Simulation summary

Task: estimate the AK13 result for tetragonal TiSi₃C₄ [P-4m2].
Answer: hole eff. mass (directional harmonic avg.) 0.710 m0

Task: estimate the r2SCAN+D3(BJ) result for trigonal LaSc₂LuO₆ [P3m1].
Answer: hole eff. mass (directional harmonic avg.) 1.470 m0